First-principles data

1. Bi3 Pb4 in No. 148: r2SCAN+rVV10 enthalpy of formation 0.0 eV per atom
2. As1 K1 Zn1(11$\bar{2}$2) surface in No. 194: r²SCAN surface formation energy 0.5 J/m^2
3. Rh1 Sn1 Th1(20$\bar{2}$1) surface in No. 189: r2SCAN+rVV10 surface formation energy 1.5 J/m^2
4. ZnGeN2 in Pmc21: HISS calculated electronic band gap at the HISS level 3.59 eV, offset of the lowest direct gap above the band gap calculated with HISS 0.00 eV; vs lab value: ZnGeN2 (Pna21): band gap 3.4 eV (photoluminescence)
5. vanadium monoxide in No. 59, double counting: following, bands: r2scan, kelvin: 600, wavelength: 633: r2SCAN+DMFT at 600 K with no U on the anions PM-state gap in the DMFT optical-response calculation 2.0 eV
6. B2AsP in I-42d, (101) surface: r²SCAN (remark: may be polar) surface formation energy 2.0 J/m^2
7. Cu1 O2 V1 in No. 166, temperature: 300, grain: 50: Boltzmann equation in PET-OMat, on a structure that the potential relaxed and DFT didn't off-diagonal fraction κ$_{OD}$/κ$_{L}$ at 300 K (phonon Boltzmann transport, MLFF) 1.19 %, relative contribution of four-phonon processes to the scattering of heat-carrying modes at 300 K, from the Boltzmann transport equation with a machine-learned potential 17.7 %, MLIP-BTE mean free path Λ$_{50}$ at 50% thermal conductivity accumulation at 300 K 17.0 nm, lattice thermal conductivity along the a axis at 300 K from the Boltzmann transport equation with a machine learning interatomic potential 12.87 W/(m·K), bb component of the lattice thermal conductivity tensor at 300 K (BTE with MLIP force constants) 12.87 W/(m·K), c-axis lattice thermal conductivity at 300 K from the Boltzmann transport equation with a machine-learned potential 22.57 W/(m·K)
8. Mg5ZrTa2N8 in Cm: r²SCAN modulus of elasticity in shear 48 GPa, tensile modulus 128 GPa
9. Ge2 S2 Sr1 in No. 164: r2SCAN+rVV10 magnetization M 0.0 Bohr magnetons per atom
10. Be4IrO7 in F-43m: r²SCAN enthalpy of formation -2.2 eV per atom
11. KCu3S2 in P-3m1: r2SCAN+rVV10 mass density 3.64 g/cc, energy relative to competing phases 25 meV atom⁻¹, cohesive energy 3.81 eV per atom; vs lab value: KCu3S2 (CsAg3S2 type, C2/m): density 4.46 g/cm³ (X-ray density, X-ray diffraction)
12. Ag4 Ba1 Cd1(2 2 1) surface in No. 65: GGA-PBEsol surface formation energy 0.8 J/m^2
13. Cs2CuCdInS4 in Cc: r²SCAN magnetization M 0.0 Bohr magnetons per atom
14. Ba5 O15 Sn6 in No. 164: r2SCAN+rVV10 mass density 6.45 g/cc, energy relative to competing phases 67 meV atom⁻¹, cohesive energy 5.27 eV per atom
15. beta-cadmium orthotellurate: HSE atomic volume 14 Å3/atom
16. Ba2CaWO6 in I4/m, (100) surface: r2SCAN+U ionisation energy 5.3 eV
17. potassium diselenide in No. 189: r2SCAN+rVV10 modulus of elasticity in shear 10 GPa, tensile modulus 25 GPa
18. In5 Ni1 Pd4 in No. 123: r2SCAN, for the best-conducting or the mean polarisation (remark: above a zero of ε1 at 3.56 eV that is too damped to count) first plasmon energy E$_{p}$ (best-conducting or mean polarisation) 11.73 eV
19. In7 Ni4 O16 Sn1 in No. 10: r2SCANh atomic volume 12 Å3/atom
20. La6 N9 Ru2 Ti1 in No. 71: r²SCAN enthalpy of formation -1.3 eV per atom
21. Ga2 Pb1 Te4 in No. 97: r2SCAN+rVV10 magnetization M 0.0 Bohr magnetons per atom
22. Ce1 Hf3 O16 Zr4 in No. 119: r2SCAN, of the electrons alone, at long wavelengths double refraction 0.083, n 2.291
23. Na2ScIn3Te6 in P-3m1, spin-orbit: if heavy: Ziman's formula (on r2SCAN's electron-phonon coupling, with PBEsol's spin-orbit correction) phonon-limited TCR at 300 K (r2SCAN, including any SOC correction) 0.341 % per K
24. Mg1 Tc8 Zr3 in No. 156, spin-orbit: if heavy: anisotropic Eliashberg theory in r2SCAN superconducting transition temperature from anisotropic Eliashberg theory in r2SCAN, including any correction for spin-orbit coupling 13.0 K
25. HfW3 in Immm: r²SCAN magnetization M 0.0 Bohr magnetons per atom
26. ordered Mg$_{0.75}$Zn$_{0.25}$S in No. 215: r²SCAN largest eigenvalue of κ$_{lat}$ (r2SCAN, phonon BTE, T = 300 K) 17.72 W/(m·K)
27. chair graphane (CH): r2SCAN+rVV10 magnetization M 0.0 Bohr magnetons per atom
28. Cs1 Rb1 Te3 Zr1(1 0 0) surface in No. 57: r²SCAN surface formation energy 0.2 J/m^2
29. Dy2WO6 in C2/c: r²SCAN enthalpy of formation -3.3 eV per atom; vs lab value: formation enthalpy -2866 kJ/mol, or -3.3 eV/atom (298 K)
30. Ag4 P1 S6 Sb1 in No. 8: r²SCAN K$_{0}$ 46 GPa
31. Al3 Ge1 Ti2 in No. 38: r²SCAN atomic volume 16 Å3/atom
32. S1 Se5 in No. 13: r²SCAN modulus of elasticity in shear 7 GPa, tensile modulus 17 GPa